First-principles data

kalsilite KAlSiO<sub>4</sub> (P31c, No. 159), (0001) in-plane biaxial strain of -3%
functional: GLLB-SC
average electron effective mass: 0.53 m0